DFT results

We ran WC on YZr4N4(001) surface (space group #87) (film 6.8 angstroms in thickness) (remark: doubtful: it includes the strain energy of another functional's geometry) and found that its E_surf is 1.69 J/m^2.
We ran DFT (r2SCAN) on In substituting for Zn in Sr3Pt7Zn2 (space group C2/m) (1 in 6) and found that its substitution energy is 0.37 eV.
When GaAlAsSb(010) surface (space group #26) (film 14.4 angstroms in thickness) is calculated with HSE12s, the calculated bandgap energy is 0.95 eV.
We ran rev-vdW-DF2 on a nanosheet of ordered ReS1.5Se0.5 (space group #2) (2L) and found that its E_vac − E_VBM is 5.80 eV.